| compound | symmetry | case | theory | remark | result | measured |
|---|---|---|---|---|---|---|
| Hf2SnGeO8 | Immm | - | DFT-PBE | doubtful: it includes the strain energy of another functional's geometry | formation energy per atom -2.46 eV/atom | - |
| InAlSTe | C2 | - | DFT-PBE | - | effective mass of electrons 0.45 m_0 | - |
| Sb4S3Te3 | C2/m | - | DFT-PBEsol | - | mean bond length at the S site for 3-fold coordination 2.749 Å | - |
| La2Ni2Pd2Zn3Ge3 | #164 | - | DFT-PBE | - | volume 18.2 Å3/atom | - |
| Rb2TeCl6 | #225 | - | MACE-MPA-0 (machine-learned potential) | - | formation energy per atom -1.42 eV/atom | formation enthalpy = -1237 kJ/mol (single crystal, 298 K) |
| In5P3As2 | #44 | Zn on the In site (Zn_In) (next to 3 As and 1 P), 20% Zn doping | DFT-PBE | - | cell length a 4.180 Å; unit-cell edge length b 21.09 Å; unit-cell edge length c 5.939 Å; average distance from the dopant site to its 4 nearest neighbors 2.467 Å; relative change in mean atomic volume -4.803 % | - |
| TiNbCN (11-20) | #156 | 4.4 Å thick film | DFT-PBEsol | - | electron work function 3.81 eV | - |
| K4I3Cl | #221 | neutral K-site vacancy (V_K) (next to 2 Cl and 4 I), 32-site supercell, all Δμ = 0 relative to the elemental phases | SevenNet-0 (machine-learned potential) | - | formation energy E_f 2.30 eV | - |